1. HfO₂ (space group Pbca), (001) surface plane, d_slab = 5.1 Å: PBEsol electron affinity 4.30 eV [expt.: HfO2 (phase not stated): electron affinity 2.5 eV]
2. SrAl4 (space group I4/mmm), (100) surface, 6.7 Å film: MACE-MPA-0 (machine-learned potential) surface energy 0.85 J/m2
3. InSbSeTe₂ (space group R3m), nanosheet, 2 layers thick: vdW-DF-C09 cleavage energy 0.46 J/m2
4. NbO₈Sc₂Ta (space group P2): PBE electron effective mass 1.94 m_e